Computed values

Calculations on AgBiTeI₂ (#156) with r2SCAN+D4 yield a computed bandgap energy of 0.61 eV.